amorphous In-Zn oxide (In:Zn = 5:1), O atom (bonded to 3 In; 3.46 Å from the defect) at an O vacancy holding two H (charge 0; as two H on metals; the missing O was bonded to 3 In; nearest metals In at 2.0 Å, In at 2.1 Å, In at 2.2 Å, In at 3.3 Å and Zn at 3.3 Å) by r2SCAN (remark: not checked against measurements; a learned potential made the glass; with the core hole its sign may differ) => initial-state contribution to the O 1s binding energy shift from the average over O atoms in the defect-free film 0.02 eV, initial-state contribution to the O 1s binding energy shift, referenced to the same atom with no defect present 0.08 eV
RhF6 + HCOOH → Rh(HCOO)F5 + HF (gas-phase protonolysis) by transition-state theory with Eckart tunneling on ωB97M-V//ωB97X-D3(BJ) (remark: this method missed its lab check on rates; another path may be far faster) => log10 rate constant (cm3 molecule-1 s-1, 100 °C, high-P limit) -22.9, log10 rate constant (cm3 molecule-1 s-1, 200 °C, high-P limit) -20.7, log10 rate constant (cm3 molecule-1 s-1, 300 °C, high-P limit) -19.3, log10 rate constant (cm3 molecule-1 s-1, 400 °C, high-P limit) -18.3
ζ-Nb2O5, Mo at an interstitial site by DD-RSH-CAM (remark: a lower state may be missing; less sure for a partly filled d or f shell; this method missed its lab check) => Ec − ε(+1/+3) 0.97 eV, Ec − ε(0/+1) 0.60 eV
the reaction Ru(C6H6)(chd)* → Ru(C6H6)* + chd* on Al-terminated RuAl(100) precovered with 6.2 CH3 per nm², 1.61 nm² cell, chd: 1,3-cyclohexadiene by harmonic transition-state theory on RPBE//rev-vdW-DF2 (remark: the path may rise further; only an estimate, as no saddle converged; may be too fast, as any rise to the separated fragments isn't counted; further bonds break past the saddle) => base-10 logarithm of the reaction probability per incident gas molecule at 300 °C, if not blocked by the layer -61.5